formula; space group; case; theory; remark; result
Rh(cyclo[CH2CH2CHCHCH2CHCHCH])Cp adsorbed on Rh(211); -; -; RPBE//rev-vdW-DF2; "the same calculation in rev-vdW-DF2 missed its lab check; some starts fell apart, so it may be short-lived"; formation energy referenced to solid Rh and gas-phase CH4 and H2 15.03 eV
N at the Σ13 symmetric tilt grain boundary of hcp Ru with boundary plane (31-40) and tilt axis [0001]; -; 1 solute atom per 0.83 nm²; r²SCAN; "not checked against measurements; the host has moments that may be an artifact"; interstitial free-surface segregation energy relative to bulk Ru, solute left where the cleavage places it (negative when bound) -2.53 eV
an isolated pair of neutral Ta atoms; -; lowest electronic state found, head-on collision, by centre-of-mass energy; scalar-relativistic Hartree-Fock; "not checked against measurements; lacks spin-orbit coupling, which matters here"; "distance of closest approach r0 at E = 3 eV 1.910 Å; distance of closest approach r0 at E = 10 eV 1.666 Å; distance of closest approach r0 at E = 30 eV 1.445 Å; distance of closest approach r0 at E = 100 eV 1.194 Å"
amorphous form of InGaZnO4; -; "O atom (bonded to 1 In and 2 Zn; to 1 In and 3 Zn without the defect; 2.36 Å from the defect) at an O vacancy (charge +2; the missing O was bonded to 1 Ga and 3 Zn; nearest metals Zn at 2.1 Å, Zn at 2.1 Å, Ga at 2.1 Å, Zn at 2.3 Å and Ga at 3.1 Å)"; LAK on r2SCAN geometries; "such values missed their lab check; a learned potential made the glass"; ¹⁷O quadrupolar coupling constant C_Q 2.81 MHz
reaction CuCl* + H* → Cu* + HCl* on Cu(111); -; -; RPBE//rev-vdW-DF2; this method puts whole depositions too far uphill; surface reaction energy ΔE, each adsorbate in its own cell 0.89 eV
α-Al2O3 (0001), clean surface; -; top Al atom (originally bonded to 3 O) carrying 3 Cl and 1 NH3 (the surface has 3 H on its O atoms), A = 1.37 nm² per surface cell; r2SCAN+rVV10; a state may be metastable; "net Bader charge on the Al atom 2.51 e; total Bader charge on the ligands -2.50 e; outward displacement of the Al atom 2.00 Å; shortest bond length between the Al atom and the surface 1.80 Å; no. of Al-surface bonds left 1"
the reaction Al(CH3CH(CH3)O)(N(CH3)2)* → Al(N(CH3)2)* + CH3CH(CH3)O* on Al-terminated Al3Ti(110); -; -; rev-vdW-DF2; this method puts whole depositions too far uphill; surface reaction energy ΔE, each adsorbate in its own cell 0.66 eV
gas-phase dissociative electron attachment e⁻ + Ru(CO)3(PMe3) → Ru(CO)3⁻ + PMe3; -; -; ωB97M-V//ωB97X-D3(BJ); not checked against measurements; thermochemical threshold at 0 K 0.47 eV
bare Mo(110); -; "reaction MoCl5 → MoCl4* + Cl* at a full inhibitor layer of trimethylamine (bound by NMe3 → C3H8N* + ½ H2; 3.3 per nm²), less one molecule per cell,, 1.54 nm² cell"; r2SCAN+rVV10; "not checked against measurements; other bonds change too"; energy change of reaction from isolated reactants to adsorbed products -7.20 eV
monoclinic HfO2; P21/c, monoclinic; boron in an interstitial position, charge 0, spin 1/2, about C1 symmetry, nucleus: O with 1 B at 1.50 Å and 3 Hf at 2.11 to 2.35 Å, 1.5 Å from the atom with the most spin; DD-PBE0 on HSE06 geometries; "this charge is never the stable one; the sign means little, as η is near 1"; CQ(¹⁷O) -3.57 MHz
GaN (10-10) face with all top gallium sites singly occupied by OH and all top nitrogen sites singly occupied by hydrogen; -; "surface Ga atom (bonded to O and 3 N; 1.7 Å below the surface's top heavy atom; one of 6 alike)"; r2SCAN ΔSCF on r2SCAN+rVV10 geometries; "its lab check passed, but had no case like this; its calibration, in a metal, may not carry over"; Ga 2p3/2 binding energy (referenced to the vacuum level, calibrated to one measured line) 1122.24 eV
the reaction Ta((CH3)3CN)(N(CH3)2)* → Ta(N(CH3)2)* + (CH3)3CN* on Al-terminated Al3Ta(110); -; -; optB88-vdW//rev-vdW-DF2; this method puts whole depositions too far uphill; surface reaction energy ΔE, each adsorbate in its own cell 1.01 eV